DFT results

Task: estimate the DFT-PBEsol result for MgAs4O8 [P-1] (remark: doubtful: two programs disagree under PBEsol).
Answer: atomic volume 14 Å³/atom